Computed values

Task: estimate the RPBE result for C diffusion along the symmetric tilt grain boundary of hcp Ru with boundary plane (10-12) and tilt axis [1-210] (remark: the same calculation in r2SCAN missed its lab check).
Answer: energy of substitutional C relative to the lowest-energy C configuration there 1.45 eV and relative energy of interstitial C, referenced to the most stable C state there 0.00 eV